First-principles data

formula  symmetry  case  method  H-C bond distance at the defect site [Å]
4H-carborundum  P63mc  Sc_{Si}–H_{i} center, 4H host, defect with charge 0 and Cs point-group symmetry  PBEsol at r2SCAN's lattice  1.103